Calculated properties

an SnS-type monolayer of PbGeTe2 (Ge and Te above, Pb and Te below) (uniform polarization reversal at fixed lattice, at the transition state) was studied in r2SCAN+rVV10 (remark: not checked against measurements), where its shortest Pb-Te bond distance (Pb coordination number 5) equals 2.95 Å, its longest Pb–Te contact around Pb in 5-fold coordination equals 3.26 Å, its shortest Ge-Te bond distance (Ge coordination number 5) equals 2.73 Å and its longest Ge–Te contact around Ge in 5-fold coordination equals 3.53 Å.